Within r2SCAN+rVV10 on r2SCAN geometries, cleavage through a sheet of interstitial H in the (01-12) plane of LiTaO3 (R3c) (LiNbO3-type structure, 7.12 H per nm² or 2 per primitive cell of the plane, neutral cell, cut between atomic planes 1.03 Å apart, with Li outermost on one side and O on the other) (remark: not checked against measurements; may depend on the slab's thickness) is found to have a change in the relaxed work of separation per H atom (its segregation energy from the crystal to the new surface, negative if it embrittles) of -1.17 eV, a relative change in the relaxed work of separation (from the pure crystal's) of -51.7 % and a relaxed work of separation (both faces together) of 1.249 J/m².